DFT results

Within PBEsol ΔSCF on r²SCAN+rVV10 geometries, an O atom (in C9H21HfO3; bonded to C and Hf; accepting an H bond from O; one of 3 alike) of the adsorbed product of the step O-H* + Hf(OiPr)4 → O-Hf(OiPr)3* + iPrOH on α-cristobalite SiO2(101) with 4.9 single silanols per nm² (coverage 0.61 per nm²) (remark: not checked against measurements; the product may have lower forms) is found to have a core-level O 1s binding-energy shift (relative to O bonded to C and Hf in gaseous Hf(OiPr)4) of 0.27 eV.

Interstitial H (H_i) in 4H-silicon carbide (total magnetic moment 0 μB for q = +1 and 1 μB for q = 0) was studied in HSE06 (remark: one charge is never the lowest (negative U); one vibration describes it poorly; from an extrapolated curve; such barriers missed their lab check, and real ones can be far lower), where its classical electron-capture energy barrier from the crossing of the configuration-coordinate curves, initial charge +1 equals 0.17 eV, its non-radiative electron-capture barrier by Marcus theory, starting from charge state +1 equals 0.18 eV and its ΔE_b for h⁺ capture (Marcus), initial charge state 0 equals 0.02 eV.

Within LAK + Boltzmann transport, D513 Ni2Al3(11-20) with one adsorbed Cl atom per cell (135 Å² surface cell) (remark: the same calculation in r2SCAN missed its lab check on pure metals) is found to have a diffuse scattering fraction 1 - p (0 for specular scattering) of 0.319, a resistivity increase due to surface scattering times film thickness, per surface, for thick films, averaged over the direction of current flow of 10.07 μΩ cm nm, an excess resistivity × film thickness per surface, thick-film limit, for current flow along [0001] of 10.60 μΩ cm nm, an excess resistivity × film thickness per surface, thick-film limit, for current flow along [1-100] of 9.55 μΩ cm nm, a diffuse scattering cross section per defect of 33.7 Å² and an added resistivity × thickness versus the clean surface, scaled to one defect per nm² of 10.65 μΩ cm nm.

One N2 molecule in organosilicate glass (SiCOH) with CH2 as a quarter of its bridges (modelled as Si32C16O48H32) (at one cell's lowest site, centred 2.76 Å from the nearest atom of the undisturbed glass, closest contact N to H 2.59 Å, at rest) was studied in r²SCAN+rVV10 (remark: the glass is a bond-switching model), where its rigid-host harmonic ω_max of the guest equals 2490 cm^-1, its 2nd highest guest harmonic frequency in the frozen-host approximation equals 100 cm^-1, its harmonic vibrational frequency of the guest's 3rd highest mode with the glass atoms frozen equals 90 cm^-1, its 4th highest harmonic frequency from the guest-only partial Hessian equals 70 cm^-1, its 5th highest harmonic frequency from the guest-only partial Hessian equals 60 cm^-1 and its 6th highest harmonic frequency from the guest-only partial Hessian equals 30 cm^-1.

Within r2SCAN, zinc(II) oxide (P63mc, #186) (wurtzite, (11-22)[11-2-3] shear, all other stress components relaxed) is found to have a strain along the plane normal under 1.4% shear of 0.0 %, a strain along the plane normal under 3.5% shear of 0.0 %, a strain along the plane normal under 7% shear of 0.2 %, a strain along the plane normal under 10.5% shear of 0.4 %, a strain along the plane normal under 14% shear of 0.7 % and a strain along the plane normal under 15.9% shear of 0.9 %.

An In atom (bonded to 5 O at 2.05 to 2.35 Å) in amorphous multicomponent oxide with In, Ga and Zn cations in a mole ratio of 1:3:2 (defect-free quenched configuration #4) was studied in LAK on r²SCAN geometries (remark: such values missed their lab check, which had only other elements; a learned potential made the glass), where its QCC C_Q for In-115 equals 186 MHz.

Within rev-vdW-DF2//r²SCAN+rVV10, an inhibitor layer of acetic acid (bound by AcOH + H* → C2H3O2* + H2) on Si(100)-(2×1), with one H on each dimer atom (1.18 nm² cell) (remark: r2SCAN+rVV10 missed its lab check on layers' densities and losses; this layer may not form) is found to have a θ_sat, until sites run out or further molecules gain over 0.5 eV less than the first of 6.8 molecules per nm².

P21/c ZrO2 with 6.25% of the cations replaced by Al and 6.25% by Ta (epitaxially strained to the (001) plane of the polar phase at 0% biaxial strain, in its own lowest-energy orientation, single Zr28Al2Ta2O64 SQS) was studied in r²SCAN+rVV10, where its effective number of nearest neighbors of O equals 3.3 and its mean O bond length equals 2.119 Å.

loss of one H atom from adsorbed CH2NHC to the surface, forming CH2NC* and H*, on Si-terminated CoSi2(111) was studied in harmonic transition-state theory on RPBE//rev-vdW-DF2, where its log10 k_f(200 °C) in s⁻¹ equals -0.3, its log10 k_f(300 °C) in s⁻¹ equals 2.0, its log10 k_f(400 °C) in s⁻¹ equals 3.7 and its log10 of the site-normalized backward rate constant in s⁻¹ at unit coverages, 300 °C equals 3.4.

Hf0.5Zr0.5O2:Ti (6.25 cat%) in the monoclinic P21/c phase (epitaxially strained to the (001) plane of the polar phase at -1% biaxial strain, in its own lowest-energy orientation, single Hf15Zr15Ti2O64 SQS) was studied in LDA (remark: not checked against measurements), where its mean static k value at fixed strain equals 19.0, its static κ normal to the film at fixed strain, long axis out-of-plane, 2-fold axis in-plane equals 15.6, its average high-frequency dielectric constant ε_∞ equals 5.31, its lowest principal low-frequency permittivity at constant strain, electronic plus ionic equals 15.3, its intermediate principal clamped static permittivity ε^S equals 20.2 and its largest principal low-frequency dielectric constant, clamped (fixed strain) equals 21.5.

A Ga atom (bonded to 4 O at 1.82 to 1.89 Å) (the lower in coupling of 2 such) in amorphous In-Ga-Zn oxide (In:Ga:Zn = 2:2:1) (defect-free, quenched sample 1) was studied in r2SCAN (remark: such values missed their lab check; a learned potential made the glass), where its ⁷¹Ga quadrupolar coupling constant C_Q equals -20.4 MHz and its electric-field-gradient (EFG) asymmetry η equals 0.83.

Within rev-vdW-DF2, atomic F adsorbed on Al-terminated RuAl(100) precovered with 16.7 F per nm² (surface cell area 1.07 nm²) (remark: the surface itself rearranges; the search may have missed a lower arrangement of the layer) is found to have a nearest-neighbour F_ads–Al_surf distance of 1.86 Å.